At the HSEsol level, the (101) facet of W$_5$Mo$_4$ [I4/mmm] (11.9 Å film) shows a density of states within about 0.2 eV of the Fermi level of 0.586 states/eV per atom.
According to r²SCAN+D3(BJ), the (100) facet of Nb$_3$Ge$_2$ [P4/mbm] (13.6 Å film) has a density of states within about 0.2 eV of the Fermi level of 0.536 states/eV per atom.
According to DFT-HSE06, the (101) facet of Mg$_4$ZrAg$_5$ [P4/mmm] (12.4 Å film) (remark: doubtful) has a density of states within about 0.2 eV of the Fermi level of 0.382 states/eV per atom.
At the v2-sregTM level, the (101) surface of Y3Pd2Al [P4/mmm] (9.9 Å film) shows a density of states within about 0.2 eV of the Fermi level of 0.528 states/eV per atom.